Computed values

With DFT (PBE), we obtain for monoclinic CuSnAl₄O₈ (space group C2/m) a calculated band gap of 0.00 eV.
With MACE-MPA-0 (machine-learned potential), we obtain for orthorhombic HgZn₂Se₃ (space group Immm) a V/N of 21.3 Å^3/atom.
Calculations on monoclinic Hf₂ZrTiN₄ (space group P2/m) (under biaxial strain of +2% in the (100) plane) with DFT (PBEsol) yield a V/N of 11.3 Å^3/atom.
Calculations on orthorhombic AgInSTe (space group I2₁2₁2₁) (-2.25% axial strain along [010] at fixed cross-section) with PBE+D3 yield an energy relative to the unstrained structure of 3.193 meV atom⁻¹ and a stress along the uniaxial loading direction (positive for tension) of -1.627 GPa.
With PET-OMat-S (machine-learned potential), we obtain for orthorhombic Al₃AsSb₂ (space group Imm2) a V/N of 27.8 Å^3/atom.
With r2SCAN meta-GGA, we obtain for monoclinic AsB₃O₆ (space group C2) (+3% axial strain along [001] at fixed cross-section) an average nearest-neighbour interatomic distance of 1.411 Å, a shortest As nearest-neighbour distance of 1.762 Å and a longest As bond length in the first coordination shell of 1.762 Å.
Calculations on hexagonal AuCd (space group P6₃/mmc) with DFT (PBEsol) yield a density of states N(E) averaged over approximately EF ± 0.2 eV of 0.266 states/eV per atom and a Fermi velocity averaged over the Fermi surface of 11.26 10⁵ m/s.
Calculations on tetragonal TaGeSi (space group I4mm) (in the unit cell of MoGeSi) with SCAN yield a density of states N(E) averaged over approximately EF ± 0.2 eV of 0.255 states/eV per atom and a Fermi velocity averaged over the Fermi surface of 8.306 10⁵ m/s.
Experiment gives YAlO3 (orthorhombic, Pnma) a density of 5.35 g/cm³ (single crystal, undoped). Calculations on YAlO3 (space group R-3c) (-1% biaxial strain in the (0001) plane) with DFT (PBE) yield a lattice parameter a of 5.246 Å, a c of 12.80 Å, a volumetric mass density of 5.352 g/cm3, an average nearest-neighbour interatomic distance of 1.961 Å, a shortest Y nearest-neighbour distance of 2.233 Å and a longest Y bond length in the first coordination shell of 2.233 Å.
With DFT (PBEsol), we obtain for NaLiAu2Ge2 (space group Imm2) (+1.6% biaxial strain in the (100) plane) a density of states N(E) averaged over approximately EF ± 0.2 eV of 0.260 states/eV per atom, an energy relative to the unstrained structure of 1.828 meV atom⁻¹ and a mean in-plane stress (negative in compression) of 1.062 GPa.
With MACE-MPA-0 (machine-learned potential), we obtain for a sheet of MnBr2 (+0.5% biaxial strain in its plane) (remark: without LO-TO splitting) an ω_max(Γ) of 212 cm^-1.
With DFT-LDA, we obtain for KBiO2 (space group P4mm) a minimum optical phonon frequency ω_min at the Γ point (imaginary modes negative) of 152.1 cm^-1.
With DFT (PBEsol), we obtain for MnFeCoNi (space group P3m1) a heat of formation of 0.00 eV atom⁻¹.
With DFT (PBEsol), we obtain for trigonal BaSr₂Hf₃O₉ (space group P3̄m1) a calculated direct gap Eg,dir of 3.868 eV.
Calculations on tetragonal Ti₂PdZn (space group P4/mmm) with rSCAN yield a V/N of 15.4 Å^3/atom.
Calculations on MgCdZn2S4 (space group P3m1) (-1% uniaxial strain along [0001]) with GLLB-SC yield an electron effective mass of 0.21 m_0.
Calculations on γ′-Ni₄N with DFT (PBE) (remark: without LO-TO splitting) yield an ω_max(Γ) of 527 cm^-1.
With DFT-LDA, we obtain for Ga3AlAs4 (space group Cm) (-3% biaxial strain in the (010) plane) a mean in-plane stress (negative in compression) of -4.757 GPa.
Calculations on hexagonal MoReS₄ (space group P6̄m2) (in the unit cell of MoReSe₄) with LAK yield a density of states N(E) averaged over approximately EF ± 0.2 eV of 0.405 states/eV per atom.
Experiment gives ZnIn2Te4 (I-4) a smallest direct gap of 1.87 eV (reflectivity). With HSE06@PBE, we obtain for ZnIn2Te4 (space group I-4) a calculated direct gap Eg,dir of 1.436 eV.
With r2SCAN meta-GGA, we obtain for orthorhombic TaNb₇N₈ (space group Pmm2) a lattice parameter a of 2.970 Å, a unit-cell parameter b of 5.591 Å, a c of 10.27 Å, a volumetric mass density of 9.188 g/cm3, an average nearest-neighbour interatomic distance of 2.206 Å and a shortest Ta nearest-neighbour distance of 2.194 Å.
Calculations on cubic perovskite CsHgF₃ with DFT-LDA yield a calculated band gap of 0.44 eV.
With DFT (PBE), we obtain for tetragonal SrCaRu₂O₆ (space group P4/mmm) a heat of formation of -1.71 eV atom⁻¹.
Calculations on trigonal YIn₂N₃ (space group P3̄m1) with PET-OMat-S (machine-learned potential) (remark: without LO-TO splitting) yield an ω_max(Γ) of 538 cm^-1.